First-principles data

When FeNiP [P4/nmm] is calculated with r2SCAN, the number of electrons in occupied 3d states per Fe atom is 6.9, the normalized first moment of the occupied Fe 3d projected density of states about E$_F$ is -2.83 eV, the number of electrons in occupied 3d states per Ni atom is 8.8, the normalized first moment of the occupied Ni 3d projected density of states about E$_F$ is -2.32 eV, the number of electrons in occupied 3p states per P atom is 3.8 and the normalized first moment of the occupied P 3p projected density of states about E$_F$ is -5.60 eV.
We ran r2SCAN on Eu$_4$B$_4$O$_{11}$F$_2$ [C2/c] and found that its number of electrons in occupied 2p states per O atom is 4.8, its O 2p-band center vs. VBM (occupied states) is -2.91 eV, its number of electrons in occupied 2p states per F atom is 5.6 and its F 2p-band center vs. VBM (occupied states) is -3.82 eV.
We ran r2SCAN on ZrCuGe [Pnma] and found that its number of electrons in occupied 4d states per Zr atom is 3.2, its normalized first moment of the occupied Zr 4d projected density of states about E$_F$ is -2.30 eV, its number of electrons in occupied 3d states per Cu atom is 9.7, its normalized first moment of the occupied Cu 3d projected density of states about E$_F$ is -3.77 eV, its number of electrons in occupied 4s states per Ge atom is 1.4 and its normalized first moment of the occupied Ge 4s projected density of states about E$_F$ is -9.53 eV.
When LaZn2Ga4 [Cmmm] is calculated with r2SCAN, the number of electrons in occupied 5d states per La atom is 2.4, the normalized first moment of the occupied La 5d projected density of states about E$_F$ is -2.40 eV, the number of electrons in occupied 4f states per La atom is 0.2, the normalized first moment of the occupied La 4f projected density of states about E$_F$ is -1.44 eV, the number of electrons in occupied 3d states per Zn atom is 9.9 and the normalized first moment of the occupied Zn 3d projected density of states about E$_F$ is -7.78 eV.
We ran r2SCAN on Ni$_5$GaP$_2$ [Immm] and found that its number of electrons in occupied 3p states per P atom is 3.7 and its normalized first moment of the occupied P 3p projected density of states about E$_F$ is -5.33 eV.
We ran r2SCAN on Na$_2$Mn$_2$S$_3$ [C2/c] and found that its number of electrons in occupied 3d states per Mn atom is 5.4, its Mn 3d-band center vs. VBM (occupied states) is -2.34 eV, its number of electrons in occupied 3p states per S atom is 5.2 and its S 3p-band center vs. VBM (occupied states) is -2.57 eV.
We ran r2SCAN on Y2Th [R-3m] and found that its number of electrons in occupied 4d states per Y atom is 2.0, its normalized first moment of the occupied Y 4d projected density of states about E$_F$ is -0.99 eV, its number of electrons in occupied 6d states per Th atom is 3.1, its normalized first moment of the occupied Th 6d projected density of states about E$_F$ is -1.37 eV, its number of electrons in occupied 5f states per Th atom is 0.4 and its normalized first moment of the occupied Th 5f projected density of states about E$_F$ is -0.64 eV.
When YHf$_2$Ga$_9$ [P4/mmm] is calculated with r2SCAN, the number of electrons in occupied 4p states per Ga atom is 2.0 and the normalized first moment of the occupied Ga 4p projected density of states about E$_F$ is -4.07 eV.
When La$_4$Bi$_2$AsN$_2$ [C2/m] is calculated with r2SCAN+rVV10, the number of electrons in occupied 6p states per Bi atom is 3.5, the normalized first moment of the occupied Bi 6p projected density of states about E$_F$ is -1.67 eV, the number of electrons in occupied 4s states per As atom is 1.5, the normalized first moment of the occupied As 4s projected density of states about E$_F$ is -9.33 eV, the number of electrons in occupied 4p states per As atom is 3.8 and the normalized first moment of the occupied As 4p projected density of states about E$_F$ is -1.34 eV.
When C$_{18}$H$_{14}$Cl$_2$PdS$_2$ [P$\bar{1}$] is calculated with r2SCAN+rVV10, the number of electrons in occupied 3p states per Cl atom is 5.5 and the Cl 3p-band center vs. VBM (occupied states) is -1.52 eV.
When C$_{10}$H$_{18}$CdO$_9$ [C2/c] is calculated with r2SCAN+rVV10, the number of electrons in occupied 2p states per O atom is 4.9 and the O 2p-band center vs. VBM (occupied states) is -3.53 eV.
We ran r2SCAN on Ba$_3$Rh$_7$P$_2$ [R$\bar{3}$m] and found that its number of electrons in occupied 5p states per Ba atom is 5.9, its normalized first moment of the occupied Ba 5p projected density of states about E$_F$ is -13.21 eV, its number of electrons in occupied 4d states per Rh atom is 8.5, its normalized first moment of the occupied Rh 4d projected density of states about E$_F$ is -2.18 eV, its number of electrons in occupied 3p states per P atom is 3.4 and its normalized first moment of the occupied P 3p projected density of states about E$_F$ is -5.43 eV.
When Tm(SeO$_3$)Cl [Pnma] is calculated with r2SCAN, the number of electrons in occupied 2p states per O atom is 4.9 and the O 2p-band center vs. VBM (occupied states) is -2.46 eV.
When TlSnCl3 [R-3] is calculated with r2SCAN+rVV10, the number of electrons in occupied 6s states per Tl atom is 1.9, the Tl 6s-band center vs. VBM (occupied states) is -3.17 eV, the number of electrons in occupied 6p states per Tl atom is 0.8, the number of electrons in occupied 5s states per Sn atom is 1.9, the Sn 5s-band center vs. VBM (occupied states) is -4.22 eV and the number of electrons in occupied 5p states per Sn atom is 1.4.
We ran r2SCAN+rVV10 on Tl5SeBr2F [Cmc21] and found that its number of electrons in occupied 4p states per Br atom is 5.3, its Br 4p-band center vs. VBM (occupied states) is -2.79 eV, its number of electrons in occupied 2p states per F atom is 5.6 and its F 2p-band center vs. VBM (occupied states) is -4.17 eV.
We ran r2SCAN on La$_2$Y$_3$Mg [P$\bar{1}$] and found that its number of electrons in occupied 5d states per La atom is 2.7, its normalized first moment of the occupied La 5d projected density of states about E$_F$ is -0.98 eV, its number of electrons in occupied 4f states per La atom is 0.1, its normalized first moment of the occupied La 4f projected density of states about E$_F$ is -0.56 eV, its number of electrons in occupied 4d states per Y atom is 2.0 and its normalized first moment of the occupied Y 4d projected density of states about E$_F$ is -0.87 eV.
When tetragonal CeCo9Ga4 [I4/mcm] is calculated with r2SCAN, the number of electrons in occupied 5d states per Ce atom is 2.4, the normalized first moment of the occupied Ce 5d projected density of states about E$_F$ is -2.75 eV, the number of electrons in occupied 4f states per Ce atom is 1.1, the normalized first moment of the occupied Ce 4f projected density of states about E$_F$ is -0.61 eV, the number of electrons in occupied 3d states per Co atom is 7.8 and the normalized first moment of the occupied Co 3d projected density of states about E$_F$ is -2.64 eV.
When GaAlS$_2$ [C2/c] is calculated with r2SCAN+rVV10, the number of electrons in occupied 4s states per Ga atom is 1.9, the Ga 4s-band center vs. VBM (occupied states) is -3.37 eV, the number of electrons in occupied 4p states per Ga atom is 1.0, the number of electrons in occupied 3p states per Al atom is 1.6, the number of electrons in occupied 3p states per S atom is 4.7 and the S 3p-band center vs. VBM (occupied states) is -3.03 eV.
When BaAuSb3 [P21/m] is calculated with r2SCAN+rVV10, the number of electrons in occupied 5p states per Ba atom is 6.0, the normalized first moment of the occupied Ba 5p projected density of states about E$_F$ is -14.14 eV, the number of electrons in occupied 5d states per Au atom is 9.7, the normalized first moment of the occupied Au 5d projected density of states about E$_F$ is -5.07 eV, the number of electrons in occupied 5s states per Sb atom is 1.8 and the normalized first moment of the occupied Sb 5s projected density of states about E$_F$ is -9.35 eV.
When NaPb$_2$Cl$_5$ [Cmcm] is calculated with r2SCAN+rVV10, the number of electrons in occupied 6s states per Pb atom is 2.0, the Pb 6s-band center vs. VBM (occupied states) is -6.10 eV, the number of electrons in occupied 6p states per Pb atom is 1.2, the number of electrons in occupied 3p states per Cl atom is 5.5 and the Cl 3p-band center vs. VBM (occupied states) is -2.01 eV.
When Tl3Bi2PuS6 [C2/m] is calculated with r2SCAN+rVV10, the number of electrons in occupied 6d states per Pu atom is 2.0, the number of electrons in occupied 5f states per Pu atom is 5.3, the Pu 5f-band center vs. VBM (occupied states) is -0.55 eV, the number of electrons in occupied 3p states per S atom is 4.6 and the S 3p-band center vs. VBM (occupied states) is -2.89 eV.
When ZrV2Ni4As4 [Pm] is calculated with r2SCAN, the number of electrons in occupied 4s states per As atom is 1.6, the normalized first moment of the occupied As 4s projected density of states about E$_F$ is -12.27 eV, the number of electrons in occupied 4p states per As atom is 3.8 and the normalized first moment of the occupied As 4p projected density of states about E$_F$ is -4.51 eV.
We ran r2SCAN+U on KMo$_3$O$_6$(PO$_4$)$_2$ [P2$_1$/m] and found that its number of electrons in occupied 2p states per O atom is 4.8 and its O 2p-band center vs. VBM (occupied states) is -3.66 eV.
We ran r2SCAN+rVV10 on RaSrI$_4$ [R$\bar{3}$m] and found that its number of electrons in occupied 5p states per I atom is 5.7 and its I 5p-band center vs. VBM (occupied states) is -1.44 eV.